compound & symmetry & theory & result \\
\hline
ZrHfGe2O8 & I-4 & DFT-PBEsol & cell volume per atom 10.3 Å^3/atom \\
AgPbF6 & P-1 & DFT-PBE & ΔE_f -1.59 eV atom⁻¹ \\